First-principles data

Crystal	Symmetry	Theory	Result
Zr<sub>5</sub>Sn<sub>3</sub>N (zirconium tin nitride)	No. 193	PBEsol, quasi-harmonic to first order	mean linear CTE (300–1000 K, PBEsol) 9.5 ppm/K; direction-averaged linear CTE at room temperature from PBEsol 8.9 ppm/K; GGA-PBEsol mean Grüneisen coefficient at room temperature 1.70; PBEsol temperature derivative of pressure at constant volume at room temperature 3.41 MPa/K
La<sub>4</sub>As<sub>3</sub> (lanthanum arsenide)	No. 220	PBEsol, quasi-harmonic to first order	mean linear CTE (300–1000 K, PBEsol) 11.8 ppm/K; direction-averaged linear CTE at room temperature from PBEsol 11.2 ppm/K; GGA-PBEsol mean Grüneisen coefficient at room temperature 1.47; PBEsol temperature derivative of pressure at constant volume at room temperature 2.26 MPa/K
rock-salt TbSe	Fm-3m	PBEsol, quasi-harmonic to first order	mean linear CTE (300–1000 K, PBEsol) 12.8 ppm/K; direction-averaged linear CTE at room temperature from PBEsol 12.3 ppm/K; GGA-PBEsol mean Grüneisen coefficient at room temperature 1.88; PBEsol temperature derivative of pressure at constant volume at room temperature 3.27 MPa/K
intermetallic YbCuAl	No. 189	PBEsol, quasi-harmonic to first order	mean linear CTE (300–1000 K, PBEsol) 16.3 ppm/K; direction-averaged linear CTE at room temperature from PBEsol 15.4 ppm/K; GGA-PBEsol mean Grüneisen coefficient at room temperature 1.55
Fe4ZnB4	P-4m2	PBEsol, quasi-harmonic to first order	mean linear CTE (300–1000 K, PBEsol) 10.3 ppm/K; direction-averaged linear CTE at room temperature from PBEsol 8.8 ppm/K; GGA-PBEsol mean Grüneisen coefficient at room temperature 1.51; PBEsol temperature derivative of pressure at constant volume at room temperature 5.57 MPa/K
Nb<sub>5</sub>GaSb<sub>2</sub> (niobium gallium antimonide)	No. 140	PBEsol, quasi-harmonic to first order	mean linear CTE (300–1000 K, PBEsol) 8.4 ppm/K; direction-averaged linear CTE at room temperature from PBEsol 8.0 ppm/K; GGA-PBEsol mean Grüneisen coefficient at room temperature 1.90; PBEsol temperature derivative of pressure at constant volume at room temperature 4.20 MPa/K
intermetallic LaPd<sub>2</sub>Ga<sub>2</sub>	No. 129	PBEsol, quasi-harmonic to first order	mean linear CTE (300–1000 K, PBEsol) 12.9 ppm/K; direction-averaged linear CTE at room temperature from PBEsol 12.5 ppm/K; GGA-PBEsol mean Grüneisen coefficient at room temperature 1.91
Pr4As3	I-43d	PBEsol, quasi-harmonic to first order	mean linear CTE (300–1000 K, PBEsol) 12.5 ppm/K; direction-averaged linear CTE at room temperature from PBEsol 11.9 ppm/K; GGA-PBEsol mean Grüneisen coefficient at room temperature 1.62; PBEsol temperature derivative of pressure at constant volume at room temperature 2.57 MPa/K